O_i near the a-Al2O3/a-InGa3Zn2O8 interface (6.4 Å into the amorphous InGa3Zn2O8 from interface 2, bonded to 1 O at charge +2, bonded to 1 Ga + 2 In + 1 Zn at charge -2) was studied in HISS (remark: one site in one model; shallow levels aren't counted; the defect moves or rebonds away from this site), where its energetically favored charge state with the Fermi level at the top of the valence band of amorphous InGa3Zn2O8 equals 2 e and its defect charge state with the Fermi level at the conduction band edge of amorphous InGa3Zn2O8 equals -2 e.

Within rev-vdW-DF2//r2SCAN+rVV10, MoO2Cl2 adsorbed on a full inhibitor layer of chlorotrimethylsilane (bound by SiMe3Cl + H* → SiC3H9* + HCl; 2.7 per nm²) on amorphous Al2O3 with 7.2×10¹⁴ OH/cm² (1.11 nm² supercell) (remark: not checked against measurements; one patch of a glass that a learned potential made; the slab has a lower form) is found to have a molecular adsorption energy, E(surface + molecule) − E(surface) − E(molecule) of -0.46 eV.

Within DFT (r2SCAN), the (310) surface of Cu [Fm-3m] (15.8 Å slab, relaxed in the 1×1 cell, cut between atomic planes 0.56 Å apart, for the outermost Cu atom) is found to have an outward displacement from the ideal bulk position of -0.14 Å, a magnitude of the lateral shift from the unrelaxed bulk position of 0.04 Å, a QTAIM atomic charge of -0.01 e and a closest Cu–Cu separation of 2.407 Å.

Within hybrid DFT (HSE06), an O vacancy near the interface of amorphous SiO2 on amorphous InGaZnO4 (model 2) (3.4 Å into the amorphous InGaZnO4 from interface 2, total charge +2, reaction: H in the O vacancy + H on a nearby anion → the vacancy + H2) (remark: one path at one site in one model; the end is hardly a minimum; more than one step, with one saddle converged; the products have a lower arrangement; not checked against measurements) is found to have an E_a,rev of 0.01 eV.

atomic Cl adsorbed on bare amorphous HfO2 (coverage 0.84 per nm²) was studied in ωB97M-V//r2SCAN+rVV10 (remark: not checked against measurements; one small patch, and a learned potential made the glass), where its E_ads (negative for stable adsorption) equals -1.49 eV and its adsorption energy per half Cl2 molecule consumed, free Cl2 as reference equals -0.24 eV.

Within PBE0-D3(BJ)//ωB97X-D3(BJ), the gas-phase dissociative electron attachment e⁻ + BiO → Bi + O⁻ (remark: not checked against measurements) is found to have a thermodynamic energy threshold E_thr at 0 K of 2.10 eV.

Within HSE06 (relaxed in HSE06), interstitial H in amorphous InGaZnO4 of low density (5.53 g/cm³) (remark: a learned potential made the glass; not checked against measurements; the RPA puts such levels lower in energy; some of its traps are shallow in r2SCAN, and may ionise in a larger cell) is found to have a standard deviation over samples of the +1/-1 transition level, between each charge's most stable site of 0.13 eV.

Within PBEsol on r2SCAN geometries, interstitial Mo (Mo_i) diffusion in cubic niobium carbide [Fm-3m] (remark: not checked against measurements; the ideal crystal is unstable in this method) is found to have a migration energy for three-dimensional diffusion of 0.27 eV and an E_sol of Mo at the highest saddle point (μ_Mo = E_bulk) of 9.86 eV.

Within r2SCAN+rVV10, a surface Ir atom (bonded to 9 Ir, and to O of the adsorbate; 1.2 Å below the adsorbate-free surface's top heavy atom) beside intact adsorbed O3 on Ir(111)-(2×2)-O (θ = 1/4, fcc sites) (adsorbed at a surface density of 0.98 × 10¹⁴ per cm²) (remark: at best metastable, as a reacted form is lower) is found to have an Ir-Ir bond length (min) of 2.69 Å, a largest bonded Ir–Ir distance of 2.76 Å and an Ir–O(ads) bond length of 1.94 Å.

Within rev-vdW-DF2, a stack of 7 WS2 monolayers arranged as AbA BcB CaC AbA BcB CaC AbA (stacking written from the bottom layer up, anion sites capitalized) (remark: not checked against measurements) is found to have a van der Waals gap between the facing atomic planes of layers 1 and 2 from the bottom of 3.051 Å, a van der Waals gap between the facing atomic planes of layers 2 and 3 from the bottom of 3.051 Å, a van der Waals gap between the facing atomic planes of layers 3 and 4 from the bottom of 3.051 Å, a van der Waals gap between the facing atomic planes of layers 4 and 5 from the bottom of 3.051 Å, a van der Waals gap between the facing atomic planes of layers 5 and 6 from the bottom of 3.051 Å and a van der Waals gap between the facing atomic planes of layers 6 and 7 from the bottom of 3.051 Å.

Si2Cl6 on Si(100)-(2×1) where every dimer carries one NH2 on one atom and one H on the other, the NH2 always on the same side of the row (intact molecule, surface coverage 0.85 nm^-2) was studied in rev-vdW-DF2//r2SCAN+rVV10 (remark: not checked against measurements), where its E_ads (negative for stable adsorption) equals -0.59 eV.

Within r2SCAN ΔSCF on r2SCAN+rVV10 geometries, a C atom (bonded to 2 O and C) of intact adsorbed acetic acid on clean (110) surface of InP (adsorbed at a surface density of 0.68 × 10¹⁴ per cm²) (remark: not checked against measurements) is found to have a C 1s chemical shift in the initial-state approximation, referenced to carbon bonded to 2 O and one C in the free AcOH molecule of 1.44 eV.

Cd on Ga's site in GaAl7N8 [Cm] (an ordered alloy) was studied in hybrid DFT (HSE06), where its minimum Cd–N interatomic distance in charge state +1 equals 2.08 Å, its off-center displacement of Cd (charge state +1) equals 0.09 Å, its minimum Cd–N interatomic distance in charge state 0 equals 2.12 Å, its off-center displacement of Cd (charge state 0) equals 0.06 Å, its minimum Cd–N interatomic distance in charge state -1 equals 2.15 Å and its off-center displacement of Cd (charge state -1) equals 0.02 Å.

Interstitial As in zinc-blende GaAs [F-43m] (charge 0, spin 1/2, about Cs symmetry, nucleus: As with 4 Ga at 2.44 to 2.48 Å, 3.24 Å from the atom with the most spin, mean of 2 alike) was studied in hybrid DFT (HSE06) (remark: the isotropic part lacks core polarization; in a test radical the isotropic part was over 25% off the all-electron value), where its ⁷⁵As isotropic hfcc equals 133 MHz and its ⁷⁵As anisotropic hyperfine constant b (A∥ = a + 2b) equals 10.8 MHz.

Within ωB97M-V/C-PCM//B3LYP-D4, the aqueous cleavage of the Si-Ge bond of SiH2(GeH3)-GeH3 (a cluster model of SiGe) by HF2⁻ (3 further explicit waters, etchant at 1 mol/L, associative path) (remark: this method missed its lab check) is found to have a ΔG_RC relative to isolated reactants (T = 25 °C) of 40.9 kJ/mol, a first transition-state free energy referenced to the reactants at infinite separation (silicon–fluorine bond formation, 25 °C) of 53.9 kJ/mol, a relative Gibbs energy of intermediate 1 (adduct, 25 °C, separated reactants = 0) of 50.7 kJ/mol, a Gibbs free energy of the second intermediate (bond cleaved, new group on the central atom) relative to the separated reactants at 25 °C of 71.1 kJ/mol, a Gibbs free energy change from the separate reactants to transition state 3 (forming the Si–F bond and transferring H) at 25 °C of 77.7 kJ/mol and a free-energy change for forming the third intermediate (cleaved bond, new group at the reaction centre) from the separated reactants at 25 °C of 79.7 kJ/mol.

the aqueous cleavage of the Si-Si bond of SiH2(OH)-SiH2PH2 (a cluster model of phosphorus-doped silicon) by F⁻ (3 further explicit waters, etchant at 1 mol/L, associative path) was studied in DLPNO-CCSD(T)/CBS//B3LYP-D4 plus ωB97M-V/SMD solvation (remark: this method missed its lab check; the change with temperature is unreliable), where its log10 k (Eyring, per bond, k in s⁻¹, 80 °C, 1 M etchant) equals 2.7.